| compound | space group | case | functional | remark | result |
|---|---|---|---|---|---|
| Pt2Te3 | R-3m | Sn substituting for Pt (next to 6 Te), 1 in 16 | DFT-r2SCAN | - | unit-cell parameter a 4.027 Å; unit cell dimension c 54.62 Å; doped-site bond distance d<sub>avg</sub>, averaged over the 6 nearest neighbours 2.898 Å; relative variation of the volume per atom 3.138 % |
| Rb<sub>2</sub>PbO<sub>3</sub> | Pnma, #62 | point defect Sn<sub>Pb</sub>, 1 in 4 | DFT-r2SCAN | - | unit-cell parameter a 5.988 Å; b-axis lattice constant 10.85 Å; unit cell dimension c 7.414 Å; doped-site bond distance d<sub>avg</sub>, averaged over the 5 nearest neighbours 2.055 Å; relative variation of the volume per atom -1.455 % |
| (1 0 0)-oriented barium copper sulfur fluoride surface | P4/nmm, #129 | 12.1 Å film | DFT-r2SCAN | - | surface energy 0.51 J m⁻² |
| K<sub>2</sub>VBr<sub>6</sub> | C2/m, #12 | - | DFT-r2SCAN | - | volume 30.8 Å^3/atom |
| LaZr<sub>2</sub>NiN<sub>4</sub> | Cmcm, #63 | point defect Zn<sub>Ni</sub>, 1 in 4 | optB88-vdW | doubtful: it includes the strain energy of another functional's geometry | substitution energy 0.01 eV |
| (1 0 0)-oriented IrCo<sub>7</sub>Ni<sub>2</sub> surface | C2/m, #12 | 12.5 Å film | DFT-HSE06 | doubtful: it includes the strain energy of another functional's geometry | surface energy 2.13 J m⁻² |
| AuNbS<sub>3</sub> | Cmcm, #63 | point defect v<sub>Au</sub><sup>0</sup>, 30-atom cell, from the pure elements | DFT-r2SCAN | - | E<sub>f</sub> 0.51 eV |
| Ag<sub>2</sub>RhAu | Cmmm, #65 | - | PET-OMat-S (machine-learned potential) | - | volume 16.8 Å^3/atom |
| LaRuSn | C2/m | (001) surface, 9.9 Å film | BLYP | - | calculated bandgap energy 0.00 eV |
| Ag<sub>3</sub>Al<sub>5</sub> | P4mm, #99 | point defect v<sub>Ag</sub><sup>0</sup> (site 3 of 3), 32-atom cell | DFT-PBEsol | - | DOS near E<sub>F</sub> (about ±0.4 eV) 0.315 states/eV per atom |
| (10-10)-oriented Sc<sub>3</sub>GaO surface | P6<sub>3</sub>/mmc, #194 | 10.5 Å film | DFT-HSE06 | - | DOS near E<sub>F</sub> (about ±0.2 eV) 0.715 states/eV per atom |
| (10-10)-oriented Mg<sub>5</sub>Zn surface | R32, #155 | 9.2 Å film | DFT-HSE06 | - | DOS near E<sub>F</sub> (about ±0.2 eV) 0.377 states/eV per atom |